DFT results

DFT (PBE) run on ScPt2Be (Pnma) finished: volume = 14.8 Å3/atom
DFT (r2SCAN) run on Sc3BeC4 (scandium beryllium carbide) (Immm) finished: formation energy = -0.50 eV atom⁻¹
hybrid DFT (HSE06) run on CuHg2Br5 (copper mercury bromide) (Cm) finished: theoretical band gap Eg = 0.91 eV
r2SCAN+U run on MgCoO2 (magnesium cobalt oxide) (R-3m) finished: net spin moment = 0.00 μB per atom